Calculated properties

Crystal  Space group  Method  Conduction-band effective mass [m0]
C₃H₃BrN₂O₃  P2₁/m  r2SCAN+rVV10  4.11